Within r2SCAN+rVV10, amorphous Ga8Ge12Sb14Te66 (remark: a learned potential made the glass; this method failed its lab check; its conductivities tend to be low) is found to have a Allen-Feldman thermal conductivity (600 K) of 0.145 W/(m K). amorphous 80Al2O3·20Y2O3 was studied in r2SCAN+rVV10 (remark: a learned potential made the glass; this method failed its lab check; its conductivities tend to be low), where its Allen-Feldman thermal conductivity (600 K) equals 1.48 W/(m K). Within r2SCAN+rVV10, amorphous Si60C40 (ρ = 2.417 g/cm³) (remark: a learned potential made the glass; this method failed its lab check; its conductivities tend to be low) is found to have a Allen-Feldman thermal conductivity (600 K) of 1.04 W/(m K). amorphous 88.9SnO2·11.1In2O3 was studied in r2SCAN+rVV10 (remark: a learned potential made the glass; this method failed its lab check; its conductivities tend to be low), where its Allen-Feldman thermal conductivity (100 K) equals 0.422 W/(m K), its Allen-Feldman thermal conductivity (150 K) equals 0.565 W/(m K), its Allen-Feldman thermal conductivity (200 K) equals 0.665 W/(m K), its Allen-Feldman thermal conductivity (250 K) equals 0.737 W/(m K), its Allen-Feldman thermal conductivity (400 K) equals 0.849 W/(m K) and its Allen-Feldman thermal conductivity (500 K) equals 0.883 W/(m K). Within r2SCAN+rVV10, amorphous Ge34Te26Se30S10 (remark: a learned potential made the glass; this method failed its lab check; its conductivities tend to be low) is found to have a Allen-Feldman thermal conductivity (600 K) of 0.145 W/(m K). amorphous Sn54Hf26Si12W8 oxide was studied in r2SCAN+rVV10 (remark: a learned potential made the glass; this method failed its lab check; its conductivities tend to be low), where its Allen-Feldman thermal conductivity (600 K) equals 0.781 W/(m K). Within r2SCAN+rVV10, amorphous Si17Te83 (remark: a learned potential made the glass; this method failed its lab check; its conductivities tend to be low) is found to have a Allen-Feldman thermal conductivity (600 K) of 0.117 W/(m K). amorphous Si0.62Al0.38O1.551N0.172 was studied in r2SCAN+rVV10 (remark: a learned potential made the glass; this method failed its lab check; its conductivities tend to be low), where its Allen-Feldman thermal conductivity (100 K) equals 0.472 W/(m K), its Allen-Feldman thermal conductivity (150 K) equals 0.700 W/(m K), its Allen-Feldman thermal conductivity (200 K) equals 0.864 W/(m K), its Allen-Feldman thermal conductivity (250 K) equals 0.984 W/(m K), its Allen-Feldman thermal conductivity (400 K) equals 1.19 W/(m K) and its Allen-Feldman thermal conductivity (500 K) equals 1.27 W/(m K). Within r2SCAN+rVV10, amorphous 20.4Al2O3-39.5HfO2-33.1SiO2-7Sc2O3 (mol%) (remark: a learned potential made the glass; this method failed its lab check; its conductivities tend to be low) is found to have a Allen-Feldman thermal conductivity (100 K) of 0.365 W/(m K), a Allen-Feldman thermal conductivity (150 K) of 0.528 W/(m K), a Allen-Feldman thermal conductivity (200 K) of 0.651 W/(m K), a Allen-Feldman thermal conductivity (250 K) of 0.742 W/(m K), a Allen-Feldman thermal conductivity (400 K) of 0.898 W/(m K) and a Allen-Feldman thermal conductivity (500 K) of 0.950 W/(m K). amorphous 58.9Al2O3-28P2O5-13.1SiO2 (mol%) was studied in r2SCAN+rVV10 (remark: a learned potential made the glass; this method failed its lab check; its conductivities tend to be low), where its Allen-Feldman thermal conductivity (600 K) equals 1.25 W/(m K). amorphous 55Al2O3·45B2O3 was studied in r2SCAN+rVV10 (remark: a learned potential made the glass; this method failed its lab check; its conductivities tend to be low), where its Allen-Feldman thermal conductivity (600 K) equals 1.25 W/(m K). Within r2SCAN+rVV10, amorphous 19B2O3-27.4GeO2-27.4ZrO2-26.2SiO2 (mol%) (remark: a learned potential made the glass; this method failed its lab check; its conductivities tend to be low) is found to have a Allen-Feldman thermal conductivity (100 K) of 0.355 W/(m K), a Allen-Feldman thermal conductivity (150 K) of 0.456 W/(m K), a Allen-Feldman thermal conductivity (200 K) of 0.521 W/(m K), a Allen-Feldman thermal conductivity (250 K) of 0.566 W/(m K), a Allen-Feldman thermal conductivity (400 K) of 0.647 W/(m K) and a Allen-Feldman thermal conductivity (500 K) of 0.677 W/(m K).